DFT results

Q: What does PBEsol+DMFT give for C11b NbSi2 (I4/mmm)?
A: The long-time d-shell moment in the paramagnet (maximum over sites) is 0.084 μB, the largest instantaneous d-electron local moment is 1.720 μB and the quasiparticle mass renormalisation is 1.065.

Task: estimate the rev-vdW-DF2 result for Zr3S2Se2Te2 (P3m1).
Answer: N(E) within ~0.2 eV of EF 0.490 states/eV per atom

Q: What does PET-OMat-S (machine-learned potential) give for TiMo2Cu (P4mm)?
A: The modulus of rigidity (Hill average) is 72.35 GPa, the polycrystalline Young's modulus (Hill) is 191.0 GPa, the C11 is 289.4 GPa, the C12 is 131.2 GPa, the C13 is 130.2 GPa and the C33 is 235.5 GPa.

Q: What does MACE-MPA-0 (machine-learned potential) give for Zr2AgAuHg4 (Amm2) (remark: doubtful: it relaxed to a cell whose proportions differ from the given one's by over 8%)?
A: The formation energy from the elements is -0.13 eV/atom.

Task: estimate the SevenNet-l3i5 (machine-learned potential) result for SrPd2In (Pmmn) (remark: without LO-TO splitting).
Answer: ω_max(Γ) 186 cm⁻¹

Q: What does OFR2 give for La3Cu4Sn4 (I-43m) (constrained to the La3Cu4Ga4 lattice)?
A: The N(E) within ~0.4 eV of EF is 0.581 states/eV per atom.

Q: What does DFT-HSE06 give for Sn4Si9C (Cm) (+1.6% uniaxial strain along [001], other dimensions held)?
A: The energy relative to the unstrained structure is 2.934 meV atom⁻¹ and the axial stress under uniaxial loading (tensile positive) is 2.744 GPa.

Q: What does DFT-r2SCAN give for HfCuGa2 (Cmcm)?
A: The volumetric mass density is 10.12 g/cm³, the mean nearest-neighbour distance is 2.583 angstrom, the lattice constant a is 3.977 angstrom, the unit-cell parameter b is 9.898 angstrom, the unit-cell edge length c is 6.358 angstrom and the Hf-site bond length averaged over the 17 nearest neighbours is 3.091 angstrom.